First-principles data

crystal; symmetry; theory; result
C8H14Cl2N10; P-1, No. 2; r2SCAN+rVV10; "mean Bader basin volume V_Bader of C 8.5 Å^3; mean Bader basin volume V_Bader of H 3.5 Å^3; mean Bader basin volume V_Bader of N 13.2 Å^3; mean Bader basin volume V_Bader of Cl 32.0 Å^3"
C12H9BrCl2N2O4; P-1; r2SCAN+rVV10; "mean Bader basin volume V_Bader of C 8.6 Å^3; mean Bader basin volume V_Bader of H 6.2 Å^3; mean Bader basin volume V_Bader of O 16.1 Å^3; mean Bader basin volume V_Bader of N 11.8 Å^3; mean Bader basin volume V_Bader of Br 33.1 Å^3; mean Bader basin volume V_Bader of Cl 29.7 Å^3"
ZrFe3Co3Ga6; P-1, No. 2; r²SCAN; "mean Bader basin volume V_Bader of Zr 14.4 Å^3; mean Bader basin volume V_Bader of Fe 12.1 Å^3; mean Bader basin volume V_Bader of Co 12.7 Å^3; mean Bader basin volume V_Bader of Ga 14.7 Å^3"
Sc6Co5Cu; Immm; r²SCAN; "mean Bader basin volume V_Bader of Sc 10.9 Å^3; mean Bader basin volume V_Bader of Co 20.7 Å^3; mean Bader basin volume V_Bader of Cu 21.2 Å^3"
C11H16O3; C222_1, No. 20; r2SCAN+rVV10; "mean Bader basin volume V_Bader of C 7.2 Å^3; mean Bader basin volume V_Bader of H 6.3 Å^3; mean Bader basin volume V_Bader of O 15.2 Å^3"
GaSb; P4_2/mnm, No. 136; r2SCAN+rVV10; "mean Bader basin volume V_Bader of Ga 21.4 Å^3; mean Bader basin volume V_Bader of Sb 38.7 Å^3"
Sr4Pt9Al13; P-6m2; r²SCAN; "mean Bader basin volume V_Bader of Sr 17.6 Å^3; mean Bader basin volume V_Bader of Pt 34.5 Å^3; mean Bader basin volume V_Bader of Al 8.1 Å^3"
BaRh2Sn2; P21/c; r²SCAN; "mean Bader basin volume V_Bader of Ba 28.4 Å^3; mean Bader basin volume V_Bader of Rh 24.0 Å^3; mean Bader basin volume V_Bader of Sn 25.7 Å^3"
KNaCoCl4; P2_1/m, No. 11; r2SCAN+U+rVV10; "mean Bader basin volume V_Bader of K 21.3 Å^3; mean Bader basin volume V_Bader of Na 9.8 Å^3; mean Bader basin volume V_Bader of Co 12.4 Å^3; mean Bader basin volume V_Bader of Cl 33.9 Å^3"
AuGe; P6_3/mmc, No. 194; r²SCAN; "mean Bader basin volume V_Bader of Au 21.7 Å^3; mean Bader basin volume V_Bader of Ge 17.6 Å^3"
NbVCu; P2_1/m, No. 11; r²SCAN; "mean Bader basin volume V_Bader of Nb 15.9 Å^3; mean Bader basin volume V_Bader of V 13.0 Å^3; mean Bader basin volume V_Bader of Cu 14.2 Å^3"
BaCa2MnCl8; P2/m, No. 10; r2SCAN+U+rVV10; "mean Bader basin volume V_Bader of Ba 26.9 Å^3; mean Bader basin volume V_Bader of Ca 13.5 Å^3; mean Bader basin volume V_Bader of Mn 11.6 Å^3; mean Bader basin volume V_Bader of Cl 33.4 Å^3"
CeCuSe2; P2_1/c, No. 14; r²SCAN; "mean Bader basin volume V_Bader of Ce 20.6 Å^3; mean Bader basin volume V_Bader of Cu 14.2 Å^3; mean Bader basin volume V_Bader of Se 28.3 Å^3"
SrLa2SnN4; Cmcm, No. 63; r²SCAN; "mean Bader basin volume V_Bader of Sr 19.3 Å^3; mean Bader basin volume V_Bader of La 19.5 Å^3; mean Bader basin volume V_Bader of Sn 14.9 Å^3; mean Bader basin volume V_Bader of N 18.1 Å^3"
Fe2Ni6Pt; C2/m; r²SCAN; "mean Bader basin volume V_Bader of Fe 10.1 Å^3; mean Bader basin volume V_Bader of Ni 11.0 Å^3; mean Bader basin volume V_Bader of Pt 17.0 Å^3"
LiSr2InGe2; Pnma, No. 62; r²SCAN; "mean Bader basin volume V_Bader of Li 4.2 Å^3; mean Bader basin volume V_Bader of Sr 20.4 Å^3; mean Bader basin volume V_Bader of In 28.6 Å^3; mean Bader basin volume V_Bader of Ge 39.0 Å^3"
ScTaV2O6; R3, No. 146; r2SCAN+U; "mean Bader basin volume V_Bader of Sc 8.5 Å^3; mean Bader basin volume V_Bader of Ta 9.2 Å^3; mean Bader basin volume V_Bader of V 9.7 Å^3; mean Bader basin volume V_Bader of O 12.6 Å^3"
ScRh2; Fd-3m; r²SCAN; "mean Bader basin volume V_Bader of Sc 11.1 Å^3; mean Bader basin volume V_Bader of Rh 18.7 Å^3"
MoP; Pnma, No. 62; r²SCAN; "mean Bader basin volume V_Bader of Mo 13.4 Å^3; mean Bader basin volume V_Bader of P 15.7 Å^3"
Mg2ScTaO6; R3, No. 146; r²SCAN; "mean Bader basin volume V_Bader of Mg 4.7 Å^3; mean Bader basin volume V_Bader of Sc 8.4 Å^3; mean Bader basin volume V_Bader of Ta 9.0 Å^3; mean Bader basin volume V_Bader of O 13.8 Å^3"
Ca3Au8Sb3; C2/m; r²SCAN; "mean Bader basin volume V_Bader of Ca 14.4 Å^3; mean Bader basin volume V_Bader of Au 24.4 Å^3; mean Bader basin volume V_Bader of Sb 25.1 Å^3"
Ni3Pt2; I4/mmm; r²SCAN; "mean Bader basin volume V_Bader of Ni 10.6 Å^3; mean Bader basin volume V_Bader of Pt 15.6 Å^3"
Au2ZrGe; P4/mmm, No. 123; r²SCAN; "mean Bader basin volume V_Bader of Au 20.3 Å^3; mean Bader basin volume V_Bader of Zr 13.9 Å^3; mean Bader basin volume V_Bader of Ge 19.0 Å^3"
AgHg6F12; R-3, No. 148; r²SCAN; "mean Bader basin volume V_Bader of Ag 21.0 Å^3; mean Bader basin volume V_Bader of Hg 19.4 Å^3; mean Bader basin volume V_Bader of F 13.7 Å^3"
La2Ru3RhSi4; P-4m2, No. 115; r²SCAN; "mean Bader basin volume V_Bader of La 20.4 Å^3; mean Bader basin volume V_Bader of Ru 19.3 Å^3; mean Bader basin volume V_Bader of Rh 19.4 Å^3; mean Bader basin volume V_Bader of Si 15.0 Å^3"
CoRu3Ga4; P4/mmm; r²SCAN; "mean Bader basin volume V_Bader of Co 12.3 Å^3; mean Bader basin volume V_Bader of Ru 16.1 Å^3; mean Bader basin volume V_Bader of Ga 11.0 Å^3"
FeNi3; Pmmn, No. 59; r²SCAN; "mean Bader basin volume V_Bader of Fe 10.1 Å^3; mean Bader basin volume V_Bader of Ni 11.1 Å^3"
CsSrMn2Br8; P-3, No. 147; r2SCAN+U+rVV10; "mean Bader basin volume V_Bader of Cs 40.6 Å^3; mean Bader basin volume V_Bader of Sr 19.5 Å^3; mean Bader basin volume V_Bader of Mn 14.4 Å^3; mean Bader basin volume V_Bader of Br 40.4 Å^3"
Ca2RhGa3; R-3m; r²SCAN; "mean Bader basin volume V_Bader of Ca 13.6 Å^3; mean Bader basin volume V_Bader of Rh 23.9 Å^3; mean Bader basin volume V_Bader of Ga 20.8 Å^3"
Fr2TlAgI6; Fm-3m, No. 225; r2SCAN+rVV10; "mean Bader basin volume V_Bader of Fr 46.1 Å^3; mean Bader basin volume V_Bader of Tl 23.2 Å^3; mean Bader basin volume V_Bader of Ag 19.1 Å^3; mean Bader basin volume V_Bader of I 47.8 Å^3"
Sc4Ir2Pd; R-3m, No. 166; r²SCAN; "mean Bader basin volume V_Bader of Sc 11.2 Å^3; mean Bader basin volume V_Bader of Ir 32.8 Å^3; mean Bader basin volume V_Bader of Pd 21.3 Å^3"
CrSi4P4; P1, No. 1; r²SCAN; "mean Bader basin volume V_Bader of Cr 11.3 Å^3; mean Bader basin volume V_Bader of Si 12.0 Å^3; mean Bader basin volume V_Bader of P 23.7 Å^3"